Computed values

crystal	symmetry	theory	remark	ΔE (vs. R32 phase) [meV/atom]
rhombohedral AlVO3	R-3, No. 148	r²SCAN	doubtful: it includes the strain energy of another functional's geometry	-19.85
ilmenite-type SnZnO3	R-3, No. 148	GGA-PBE	-	-6.31